Simulation summary

We ran SevenNet-l3i5 (machine-learned potential) on Cd2GaNO2 (Cmc21, #36) and found that its elastic Debye temperature is 321.6 K.

We ran DFT-r2SCAN on the (010) facet of ordered Hf0.5Zr0.5WC2 (C2/m, #12) (d_slab = 4.7 Å) and found that its work function is 3.92 eV.

When the (100) facet of SrMgSi (Pnma, #62) (d_slab = 15.5 Å) is calculated with DFT-HSE06, the ionization energy is 4.42 eV.

We ran DFT-PBEsol on Si substituting for P (site 1 of 2) in NaYP2O7 (P21) (1 in 8) and found that its substitution energy is 1.54 eV.

We ran DFT-PBEsol on a lutetium substitutional on strontium in Sr2AuBiO6 (C2/m, #12) (on 1 of 10 sublattice sites) and found that its calculated widest gap near the Fermi level is 1.059 eV and its calculated gap between filled and empty levels is 0.000 eV.

When a (100) film of Zr2Co2Sn (ca. 11 Å thick, in the ordered crystal's own setting, outermost Co sites occupied by Ir) is calculated with DFT-HSE06, the density of states within about 0.2 eV of the Fermi level is 0.492 states/eV per atom.

We ran HSE03 on Cs2PdS2 (Cmc21) and found that its calculated smallest direct gap is 2.295 eV.

When Pd8Al7Ir (P1, #1) (two widely spaced dopants) is calculated with SCAN+rVV10 (remark: doubtful: the average over energy may be far from the value at the Fermi level itself, and can even change the other way), the density of states within about 0.4 eV of the Fermi level is 0.384 states/eV per atom.